Simulation summary

transition-state theory on RPBE//r²SCAN+rVV10 predicts that the reaction SiH2Cl2(g) → SiHCl2* + H* (dissociative adsorption; SiHCl2 goes to the P atom and H to the Si atom) at the two atoms of one dimer (bare Si and bare P) on 2×1-reconstructed clean Si(001) (2.36 nm² cell) (remark: r2SCAN+rVV10 missed its lab check on barriers; a lower path may exist) has a log10 r (r in s⁻¹ per free site), from the gas phase at 1 Torr and 400 °C of -4.3, a log10 r (r in s⁻¹ per free site), from the gas phase at 1 Torr and 600 °C of -2.9, a log10 r (r in s⁻¹ per free site), from the gas phase at 1 Torr and 800 °C of -2.1 and a log10 r (r in s⁻¹ per free site), from the gas phase at 1 Torr and 1000 °C of -1.4.
transition-state theory on rev-vdW-DF2//r²SCAN+rVV10 predicts that the etch step (*O)(*Si)(*SiH)SiF + HF(g) → (*O)(*SiH)SiF2 + *SiH (HF breaking the Si-Si back bond; O inserted in one of its back bonds) on mono-H-terminated Si(100)-(2×1) (one H bonded to each dimer atom) (1.18 nm² cell) (remark: r2SCAN+rVV10 missed its lab check on barriers) has a log10 r (r in s⁻¹ per free site) from the gas phase at 1 Torr, 25 °C of -16.5, a log10 r (r in s⁻¹ per free site) from the gas phase at 1 Torr, 250 °C of -8.1, a log10 r (r in s⁻¹ per free site) from the gas phase at 1 Torr, 600 °C of -3.5, a log10 k_ads→TS (s⁻¹) at 25 °C, adsorbed state as reactant of -12.5, a log10 k_ads→TS (s⁻¹) at 250 °C, adsorbed state as reactant of -1.8 and a log10 k_ads→TS (s⁻¹) at 600 °C, adsorbed state as reactant of 3.9.
transition-state theory on rev-vdW-DF2//r²SCAN+rVV10 gives the reaction Si2H6(g) → SiH3* + SiH3* (dissociative adsorption; SiH3 goes to the C atom and SiH3 to the Si atom) at an atom of a step's edge and a top atom bonded to it (bare Si and bare C) on otherwise H-terminated 4H-SiC(000-1) with bilayer steps (2.62 nm² cell) (remark: r2SCAN+rVV10 missed its lab check on barriers) a log10 r (r in s⁻¹ per free site), from the gas phase at 1 Torr and 1100 °C of 2.8, a log10 r (r in s⁻¹ per free site), from the gas phase at 1 Torr and 1350 °C of 2.6 and a log10 r (r in s⁻¹ per free site), from the gas phase at 1 Torr and 1600 °C of 2.5.
transition-state theory on RPBE//r²SCAN+rVV10 gives the etch step (*N)2(*NH)HfF + H2O(g) → (*N)2HfF(OH)···*NH2 (H2O adding across the Hf-N back bond (to *NH); Hf in place of the reacting Si atom; the site also has a dative bond to *NH) on β-Si3N4(0001) with 6.0 NH2 and 6.0 NH per nm² (1.50 nm² cell) (remark: r2SCAN+rVV10 missed its lab check on barriers) a log₁₀ of the barrier-crossing rate (s⁻¹ per free site) from the gas phase at 25 °C and 1 Torr of -6.9, a log₁₀ of the barrier-crossing rate (s⁻¹ per free site) from the gas phase at 250 °C and 1 Torr of -3.4 and a log₁₀ of the barrier-crossing rate (s⁻¹ per free site) from the gas phase at 600 °C and 1 Torr of -1.3.